DFT results

With r2SCAN meta-GGA, we obtain for V4InGaN2 (space group P-6m2, hexagonal) an electric field gradient V_zz at In of -22.0 ×10²¹ V/m², a η of the EFG at In of 0.00, a magnitude of C_Q(In) of 410 MHz, an In NQR frequency ν_NQR (highest line) of 68.4 MHz, an electric field gradient V_zz at Ga of -14.6 ×10²¹ V/m² and a η of the EFG at Ga of 0.00.
Calculations on K2Li14Zr3O14 (space group Immm, orthorhombic) with r2SCAN meta-GGA yield an inverse volume compressibility of 88.1 GPa.
With r2SCAN shifted to the HSE06 gap with spin–orbit coupling, we obtain for NaCaBiO3 (space group C2/c, monoclinic) a long-wavelength refractive index of 2.36, a high-frequency relative permittivity of 5.57, a refractive index at 589 nm of 2.63, an optical anisotropy Δn in the long-wavelength limit of 0.187, a Δn at 589 nm of 0.391 and an energy at which direct absorption first reaches 1 per micrometre of 2.38 eV.
With r2SCAN meta-GGA, we obtain for Sc2VRu5Si2 (space group P4/mbm, tetragonal) a lightness in the CIE L*a*b* color space of 79, an a* coordinate in CIELAB color space of 1, a CIE 1976 b* coordinate of 0.00 and a C* of 1.